First-principles data

| crystal | system | theory | remark | solution energy (taking up NH3 and giving off H2O) [eV per N] |
|---|---|---|---|---|
| a free-standing (-111) film of 6 cation layers cut from monoclinic (P21/c) HfO2 | with 2 H2O taken up on each face, doped with 2 N for O and 1 O vacancy per 44 Å² cell, dopants in the outermost cation layer | one-shot HSE06 on r2SCAN+rVV10 orbitals and geometries | not checked against measurements | 1.057 |